Calculated properties

Crystal & System & Method & Remark & Band position (harmonic approximation) [cm⁻¹] \\
\hline
hydroxylated α-cristobalite SiO$_{2}$(101) (single silanols, 4.9 OH/nm²) & gain peak (mostly the O-H stretch of OH bonded to Hf and Zn) in the infrared difference spectrum (after less before, reacting groups only, field normal to the surface, 20 cm-1 line width) of the step Hf-O-H* + ZnEt2 → Hf-O-ZnEt* + C2H6 (earlier: HfCl4 binds at O-H and loses Cl as HCl, then H2O replaces the grafted group's Cl with OH, releasing HCl (three times)), slab model with a cell area of 1.6 nm² & r2SCAN+rVV10 & such values missed their lab check in r2SCAN+rVV10; the product may have lower forms & 3857 \\